Task: estimate the r2SCAN result for Ga-doped tetragonal (P42/nmc) HfO2 with Ga on 18.8% of cation sites and compensating vacancies on 4.69% of O sites (0 GPa, Hf26Ga6O61 quasirandom supercell, single configuration) (remark: not checked against measurements; the tetragonal cell is distorted, and is tetragonal only on average).
Answer: calculated bandgap (counting any defect levels) 4.55 eV

Q: What does HSE06 on r2SCAN+rVV10 geometries give for polar orthorhombic (Pca2_1) ZrO2, Mo on 12.5% of cation sites, compensating cation vacancies on 6.25% of cation sites (zero stress, single Zr26Mo4O64 SQS, homogeneous polarization switching via the tetragonal phase) (remark: the tetragonal structure is distorted)?
A: The calculated bandgap (at the transition state) is 2.47 eV.

Task: estimate the HSE06 on r2SCAN+rVV10 geometries result for Gd-doped tetragonal (P42/nmc) Hf0.5Zr0.5O2 with Gd on 6.25% of cation sites and compensating vacancies on 1.56% of O sites (coherent with the (001) plane of the polar phase at 0% biaxial strain, in its own most stable orientation, one SQS supercell (Hf15Zr15Gd2O63)) (remark: not checked against measurements; 4f levels left out).
Answer: calculated bandgap (counting any defect levels) 5.72 eV

Q: What does HSE06 give for Lu-substituted m-phase Hf0.5Zr0.5O2 (P21/c) with a Lu cation fraction of 12.5% and a compensating O-vacancy fraction of 3.12% (0 GPa, Hf14Zr14Lu4O62 quasirandom supercell, single configuration) (remark: not checked against measurements)?
A: The calculated bandgap (counting any defect levels) is 5.19 eV.

Q: What does HSE06 on r2SCAN+rVV10 geometries give for the polar Pca2₁ phase of HfO2 with 6.25 cat.% B and compensating vacancies on 1.56% of O sites (0 GPa, Hf30B2O63 quasirandom supercell, single configuration) (remark: not checked against measurements)?
A: The calculated bandgap (counting any defect levels) is 5.59 eV.

Q: What does LDA give for the polar Pca2₁ phase of Hf0.5Zr0.5O2 with 6.25 cat.% Mg and compensating vacancies on 3.12% of O sites (0 GPa, Hf15Zr15Mg2O62 quasirandom supercell, single configuration) (remark: not checked against measurements)?
A: The calculated bandgap (counting any defect levels) is 3.78 eV.

Q: What does HSE06 on r2SCAN+rVV10 geometries give for layered hexagonal (held flat) GaN with B on 20.8% of the cation sites (stress-free, one quasi-random Ga38B10N48 cell) (remark: this method missed its lab check)?
A: The calculated bandgap (counting any defect levels) is 2.94 eV.

Task: estimate the HSE06 on r2SCAN+rVV10 geometries result for the polar Pca2₁ phase of ZrO2 with 6.25 cat.% Mn and compensating vacancies on 3.12% of O sites (all stresses relaxed to zero, one SQS model Zr30Mn2O62, homogeneous (not domain-wall) switching with polar and spacer layers swapped).
Answer: calculated bandgap (at the transition state) 3.77 eV

Q: What does HSE06 on r2SCAN+rVV10 geometries give for wurtzite-structure Al0.83Sc0.17N with 4.17% of its cation sites occupied by Y (σ = 0, Al38Sc8Y2N48 SQS (one configuration), homogeneous P reversal, wurtzite → h-BN-like → inverted wurtzite)?
A: The calculated bandgap (at the transition state) is 3.37 eV.

Q: What does HSE06 give for aluminum–silicon co-doped tetragonal ZrO2 (P42/nmc), on 6.25% and 3.12% of cation sites respectively, with 1.56% of O sites vacant as compensation (0 GPa, Zr29Al2SiO63 quasirandom supercell, single configuration) (remark: not checked against measurements; the tetragonal cell is distorted, and is tetragonal only on average)?
A: The calculated bandgap (counting any defect levels) is 5.59 eV.

Q: What does r2SCAN give for gadolinium-doped GaN, hexagonal BN-like polymorph with planarity enforced, 8.33% cation-site doping (ε_xx = ε_yy = +1% referred to the wurtzite phase's (0001) plane, one SQS realization, Ga44Gd4N48) (remark: the same calculation in HSE06 missed its lab check; 4f levels left out)?
A: The calculated bandgap (counting any defect levels) is 2.03 eV.

Q: What does r2SCAN give for chromium-doped AlN, hexagonal BN-like polymorph with planarity enforced, 16.7% cation-site doping (0 GPa, Al40Cr8N48 quasirandom supercell, single configuration) (remark: the same calculation in HSE06 missed its lab check; an electronic state is unsure)?
A: The calculated bandgap (counting any defect levels) is 0.64 eV.

Q: What does HSE06 on r2SCAN+rVV10 geometries give for lutetium-doped AlN, hexagonal BN-like polymorph with planarity enforced, 33.3% cation-site doping (0 GPa, Al32Lu16N48 quasirandom supercell, single configuration) (remark: this method missed its lab check)?
A: The calculated bandgap (counting any defect levels) is 2.69 eV.

Task: estimate the HSE06 on r2SCAN+rVV10 geometries result for wurtzite-structure GaN with 16.7% of its cation sites occupied by Y ((0001) film, -2% biaxial strain, Ga40Y8N48 SQS cell, homogeneous polarization switching via the h-BN-like structure).
Answer: calculated bandgap (at the transition state) 2.80 eV

Task: estimate the PBEsol result for boron-doped Al0.67Sc0.33N, hexagonal BN-like polymorph with planarity enforced, 8.33% cation-site doping (ε_xx = ε_yy = +2% referred to the wurtzite phase's (0001) plane, one SQS realization, Al28Sc16B4N48) (remark: the same calculation in HSE06 missed its lab check).
Answer: calculated bandgap (counting any defect levels) 1.35 eV

Q: What does HSE06 on r2SCAN+rVV10 geometries give for wurtzite-structure GaN with 8.33% of its cation sites occupied by Dy (σ = 0, Ga44Dy4N48 SQS (one configuration), homogeneous P reversal, wurtzite → h-BN-like → inverted wurtzite) (remark: 4f levels left out)?
A: The calculated bandgap (at the transition state) is 2.55 eV.

Task: estimate the r2SCAN+rVV10 result for the polar Pca2₁ phase of Hf0.5Zr0.5O2 with 12.5 cat.% La and compensating vacancies on 3.12% of O sites ((111) film, 0% biaxial strain, one Hf14Zr14La4O62 SQS) (remark: not checked against measurements).
Answer: calculated bandgap (counting any defect levels) 4.23 eV

Q: What does HSE06 on r2SCAN+rVV10 geometries give for lanthanum and fluorine co-doped monoclinic HfO2 (P21/c) with cation-site and anion-site dopant fractions of 6.25% and 3.12% respectively (0 GPa, Hf30La2O62F2 quasirandom supercell, single configuration) (remark: not checked against measurements)?
A: The calculated bandgap (counting any defect levels) is 5.78 eV.

Task: estimate the r2SCAN+rVV10 result for layered hexagonal (held flat) AlN with In on 16.7% of the cation sites, with the dopants filling adjacent basal planes in turn (stress-free, Al40In8N48 cell) (remark: the same calculation in HSE06 missed its lab check).
Answer: calculated bandgap (counting any defect levels) 2.88 eV

Q: What does HSE06 on r2SCAN+rVV10 geometries give for Ce-substituted Hf0.5Zr0.5O2 (monoclinic, P21/c) with a Ce cation fraction of 6.25% (coherent with the (001) plane of the polar phase at -1% biaxial strain, in its own most stable orientation, one SQS supercell (Hf15Zr15Ce2O64)) (remark: not checked against measurements)?
A: The calculated bandgap (counting any defect levels) is 4.25 eV.

Task: estimate the r2SCAN result for Hf0.5Zr0.5O2 (Pca2₁) (coherent with the (001) plane of the polar phase at -2% biaxial strain, in its own most stable orientation, one SQS supercell (Hf16Zr16O64)) (remark: not checked against measurements).
Answer: calculated bandgap 4.52 eV

Q: What does r2SCAN+rVV10 give for r-TiO2 (rutile phase) ((100) film strained 25% of the way to the lattice of RhO2, space group Pnnm) (remark: not checked against measurements)?
A: The calculated bandgap is 2.19 eV.

Task: estimate the HSE06 on r2SCAN+rVV10 geometries result for anatase TiO2 with 1 La for Ti and 1 Ta for Ti in 16 formula units (lowest arrangement found, stress-free, space group C2) (remark: not checked against measurements).
Answer: calculated bandgap 3.48 eV

Q: What does HSE06 give for wurtzite AlN with Sc on 8.33% of the cation sites (stress-free, one quasi-random Al44Sc4N48 cell) (remark: this method missed its lab check)?
A: The calculated bandgap (counting any defect levels) is 5.48 eV.